Calculated properties

Hg2MoO4 in P2/c by r²SCAN → crystal density 6.88 g/cm^3, atomisation energy per atom 3.91 eV/atom
MgMoO4 in C2/c by r2SCAN+rVV10 → crystal density 4.59 g/cm^3, atomisation energy per atom 5.65 eV/atom
ThCr2Si2-type BaZn2P2 by r²SCAN → crystal density 5.15 g/cm^3, decomposition energy (negative if stable) 25 meV atom⁻¹, atomisation energy per atom 3.17 eV/atom
In2TiF6 in P6_3mc by r²SCAN → crystal density 4.18 g/cm^3, decomposition energy (negative if stable) 25 meV atom⁻¹, atomisation energy per atom 4.51 eV/atom
Na2SnO3 in C2/m by r²SCAN → crystal density 4.90 g/cm^3, decomposition energy (negative if stable) -107 meV atom⁻¹, atomisation energy per atom 4.25 eV/atom
Th2SbTe in R-3m by GGA-PBEsol → crystal density 9.62 g/cm^3, density of states at the Fermi level 0.80 per eV per atom
TlCrF4 in P4/mmm by r²SCAN → crystal density 5.94 g/cm^3, decomposition energy (negative if stable) 26 meV atom⁻¹, atomisation energy per atom 4.25 eV/atom
In2HSe3I in Cm by r2SCAN+rVV10 → crystal density 4.85 g/cm^3, decomposition energy (negative if stable) 69 meV atom⁻¹, atomisation energy per atom 2.91 eV/atom